Simulation summary

* underdense amorphous InGaZnO4 of density 5.53 g/cm³, O atom (neighbours Ga at 1.84 Å (which has 4 O), In at 2.10 Å (4 O), In at 2.14 Å (4 O); 3.48 Å from the defect) at an O vacancy (charge 0; the missing O was bonded to 3 In and 1 Zn; nearest metals In at 1.7 Å, Zn at 2.0 Å, In at 2.5 Å, In at 2.9 Å and In at 2.9 Å), smeared by 1 eV, energy axis anchored to the peak position measured for ZnO: r²SCAN with a full core hole (remark: such values missed their lab check; a learned potential made the glass) onset of the O K-edge absorption (where the cross-section reaches 0.25 Mb) 531.69 eV, centroid of the O K-edge absorption (over 528 to 548 eV) 538.34 eV, peak energy of the O K-edge absorption (1st of 3 peaks) 533.0 eV, peak energy of the O K-edge absorption (2nd of 3 peaks) 534.7 eV, peak energy of the O K-edge absorption (3rd of 3 peaks) 538.7 eV